Simulation summary

| formula | space group | system | theory | remark | result |
|---|---|---|---|---|---|
| Hf3MoC2Si2 | P3m1 | neutral Hf vacancy (site 3 of 3), 32-atom cell | SOGGA | - | density of electronic states g(E) within roughly 0.4 eV on either side of the Fermi level 0.399 states/eV per atom |
| WRh3 | P6_3/mmc | - | r2SCAN-L | doubtful: the average over energy may be far from the value at the Fermi level itself, and can even change the other way | density of electronic states g(E) within roughly 0.4 eV on either side of the Fermi level 0.725 states/eV per atom |
| Sn2Si4C3Ge3 | P1 | neutral C vacancy (next to 3 Si), 24-atom cell | r²SCAN | - | density of electronic states g(E) within roughly 0.4 eV on either side of the Fermi level 0.181 states/eV per atom |
| Sr2TiPd3As4 | P-4m2 | Ba substituting for Sr, 25% Ba | GGA-PBEsol | - | density of electronic states g(E) within roughly 0.4 eV on either side of the Fermi level 0.502 states/eV per atom |
| Th3Pt4 | R-3 | substitutional Ir on the Pt site (site 3 of 3), 12.5% Ir | GGA-PBEsol | - | density of electronic states g(E) within roughly 0.4 eV on either side of the Fermi level 0.658 states/eV per atom |
| V3W | P4/mmm | neutral vanadium-on-W antisite, 32-atom cell | optB88-vdW | - | density of electronic states g(E) within roughly 0.4 eV on either side of the Fermi level 1.386 states/eV per atom |
| Co2Pt2Ni3 | R-3m | substitutional Fe on the Ni site (next to 6 Co and 6 Ni), 16.7% Fe | r²SCAN | - | density of electronic states g(E) within roughly 0.4 eV on either side of the Fermi level 0.956 states/eV per atom; spin polarisation of the electronic states near the Fermi level -67.72 %; total magnetization of the cell 15.66 Bohr magnetons; largest on-site spin moment 2.984 Bohr magnetons |
| In4Ga2P3Sb3 | P1 | - | GGA-PBEsol | - | density of electronic states g(E) within roughly 0.4 eV on either side of the Fermi level 0.075 states/eV per atom |
| ScHfTe4 | P2/m | substitutional Nb on the Hf site, 1 in 4 | LDA | - | density of electronic states g(E) within roughly 0.4 eV on either side of the Fermi level 0.375 states/eV per atom |
| BaMgZn2Al2 | P-3m1 | - | HSE06 | - | density of electronic states g(E) within roughly 0.4 eV on either side of the Fermi level 0.400 states/eV per atom |
| SnGe11 | P1 | substitutional Sb on the Ge site (site 9 of 11), 1 in 33 | SCAN | - | density of electronic states g(E) within roughly 0.4 eV on either side of the Fermi level 0.173 states/eV per atom |
| Mg2AgGeTe4 | I-42m | - | r2SCAN+D3(BJ) | - | density of electronic states g(E) within roughly 0.4 eV on either side of the Fermi level 0.304 states/eV per atom |